DFT results

formula	space group	method	lowest optical phonon at the zone centre (negative if imaginary) [cm⁻¹]
Zr2ZnAl	P4/mmm	SOGGA	128.8
monoclinic AuCoS$_{2}$	P2/c, #13	PET-OMat-S (machine-learned potential)	53.99